crystal & space group & case & functional & remark & result \\
\hline
protonolysis reaction SiHCl3(g) + (CH3)3CNH2(g) → SiHCl2NHC(CH3)3(g) + HCl(g) & - & - & PW6B95-D3(BJ)//ωB97X-D3(BJ) & - & enthalpy of reaction at 298 K 16.0 kJ mol⁻¹ \\
(100)-oriented InP surface & F-43m, No. 216 & 20.7 Å slab, relaxed in the 1×1 cell, cut between atomic planes 1.48 Å apart, with P outermost on one side and In on the other, on the side cut with P outermost, for the P atom 1.95 Å below the outermost atom & r2SCAN meta-GGA & the clean faces are a reconstruction, which may need heat to form; may depend on the slab's thickness & outward displacement from the ideal bulk position 0.05 Å; in-plane displacement from the bulk position 0.52 Å; Bader effective charge Q -0.70 e; d_min(P-P) 2.213 Å; local magnetic moment 0.00 Bohr magnetons \\
amorphous SiO2 with 4.1 OH per nm² & - & reaction O-H* + O-Fe(iPr-amd)* → (O)2Fe* + HiPr-amd (later ligand exchange; following O-H* + Fe(iPr-amd)2 → O-Fe(iPr-amd)* + HiPr-amd; the grafted Fe is bonded to one O of the surface; iPr-amd = N,N'-diisopropylacetamidinato), 1.45 nm² cell & HSE06-D3(BJ)//r2SCAN+rVV10 & r2SCAN+rVV10 missed its lab check on barriers; a lower path may exist; may be largely strain; one patch of a glass that a learned potential made & E_act 0.15 eV; backward barrier from the adsorbed products 1.05 eV; energetic span of the reaction path, desorption included (largest rise from any state to a later one) 2.33 eV \\
polar orthorhombic (Pca21) ZrO2 with Ho on 6.25% of the cation sites and compensating vacancies on 1.56% of the O sites & - & stress-free, one quasi-random Zr30Ho2O63 cell & DFT (PBEsol) & not checked against measurements & mean electronic dielectric constant 5.43 \\